First-principles data

- isolated slab with 3 metal-atom layers built from bulk P21/c ZrO2 in the (101) orientation, uncovered surfaces: HSE06 on r2SCAN+rVV10 geometries (remark: this method missed its lab check; it may have no barrier to the lower form; only metastable; the k-mesh can miss a band edge) IE from the bulk valence band edge (two-face mean) 8.32 eV
- slab model of the antipolar orthorhombic Pbca HfO2 (001) surface (free-standing, 6 cation layers), indices based on a 10.0 × 5.2 × 5.0 Å unit cell, bare surfaces: one-shot HSE06 on r2SCAN+rVV10 orbitals and geometries (remark: this method missed its lab check; the k-mesh can miss a band edge) IE from the bulk valence band edge (two-face mean) 8.64 eV
- freestanding (101)-oriented tetragonal Hf0.5Zr0.5O2 (P42/nmc) thin film with a thickness of 10 cation layers, bare slab with cations ordered in alternating Hf and Zr planes, Miller indices for a 3.6 × 3.6 × 5.2 Å cell: one-shot HSE06 on r2SCAN+rVV10 orbitals and geometries (remark: not checked against measurements; the k-mesh can miss a band edge) mean ionization potential (IP) of the top and bottom surfaces 7.88 eV, EA (average of both surfaces) 2.26 eV, computed bandgap (counting any surface states) 5.62 eV